DFT results

rutile GeO2, (001)-plane biaxial strain: +2%, cell clamped out of plane
functional: DFT (PBEsol)
remark: doubtful
strain energy per atom: 10.04 meV per atom

Hf3VS8 (P2/m)
functional: PBE+D3(BJ)
mean atomic volume: 20.4 Å3/atom

NbMo (Cmmm), +3% biaxial strain in the (100) plane
functional: DFT (r2SCAN)
remark: without LO-TO splitting
ω_max(Γ): 221 1/cm

CoMnS2 (R-3m), +2% [0001] uniaxial strain
functional: WC
net magnetic moment μ: 1.10 Bohr magnetons per atom

orthorhombic tridymite (O2Si) (C222_1), +4.5% [010] uniaxial strain
functional: CHGNet 0.3.0 (machine-learned potential)
strain energy per atom: 3.761 meV per atom
applied uniaxial stress (σ > 0 for tension): 1.748 GPa

O5Ta2 (Cmmm)
functional: DFT (PBE)
hole effective mass (harmonic mean over directions): 2.232 m₀

Al2GaNi2Pt (Cmmm)
functional: DFT (PBE)
mean atomic volume: 13.2 Å3/atom

ilmenite-type MnNiO3, (11-20) biaxial strain, ε = -0.8%
functional: PBE+U
remark: doubtful
hole effective mass (harmonic mean over directions): 1.384 m₀

InNbO4 (Cmmm)
functional: DFT (LDA)
ρ_calc: 6.265 g cm⁻³
mean distance to the closest neighbouring atom: 1.988 angstrom
cell parameter a: 6.704 angstrom
length of lattice vector b: 6.897 angstrom
cell parameter along the c axis: 3.115 angstrom
mean In-site bond distance (CN = 6): 2.131 angstrom

ordered In0.25Ga0.75Se (P3m1)
functional: PBEsol+D3(BJ)
remark: doubtful: it includes the strain energy of another functional's geometry
ΔEf: -0.48 eV/atom

Al3O6Y (C2/m), (001) biaxial strain, ε = -0.75%
functional: DFT (PBE)
mean atomic volume: 11.6 Å3/atom

Cl3PY2 (P4/mmm), +3% strain along [110], no Poisson relaxation
functional: DFT (PBEsol)
density of electronic states g(E) within roughly 0.2 eV on either side of the Fermi level: 0.269 states/eV per atom
strain energy per atom: 7.488 meV per atom
applied uniaxial stress (σ > 0 for tension): 3.073 GPa

GaIn2P3 (Cmcm)
functional: PET-MAD-S 1.6 (machine-learned potential)
ΔEf: -0.10 eV/atom

AgCuGe4La2 (P-4m2)
functional: MACE-MPA-0 (machine-learned potential)
ΔEf: -0.43 eV/atom

CoMn (Pm-3m)
functional: MACE-MPA-0 (machine-learned potential)
ΔEf: -0.06 eV/atom

ordered Hf0.5Zr0.25Ti0.25S2 (Pmm2), under 4.5 GPa
functional: DFT (PBEsol)
calculated Eg^dir: 0.486 eV

Ag2CdGeO4 (P-3m1)
functional: DFT (r2SCAN)
calculated band gap: 0.00 eV

BaSrTi2O6 (Fm-3m)
functional: MACE-MPA-0+D3(BJ) (machine-learned potential)
mean atomic volume: 12.5 Å3/atom

HfSi4Ta3 (Pm)
functional: DFT (PBE)
density of electronic states g(E) within roughly 0.2 eV on either side of the Fermi level: 0.478 states/eV per atom

Ga2MgO4 (R3m)
functional: DFT (PBE)
calculated band gap: 2.33 eV

ordered In0.5Al0.5As0.5Sb0.5 (Pmm2), (100) biaxial strain, ε = +0.75%
functional: DFT (PBE)
mean atomic volume: 30.0 Å3/atom

RbLiTa2O6 (Amm2)
functional: DFT (PBE)
cell parameter a: 7.974 angstrom
length of lattice vector b: 5.677 angstrom
cell parameter along the c axis: 5.793 angstrom
ρ_calc: 6.969 g cm⁻³
mean distance to the closest neighbouring atom: 2.023 angstrom

CrO4W (P-42_1m), (110) biaxial strain, ε = +1.5%
functional: PET-OMat-S (machine-learned potential)
remark: doubtful: it relaxed to a cell whose proportions differ from the given one's by over 8%
mean atomic volume: 11.6 Å3/atom

Cr2Ni3Y (P6/mmm)
functional: DFT (PBE)
ΔEf: -0.06 eV/atom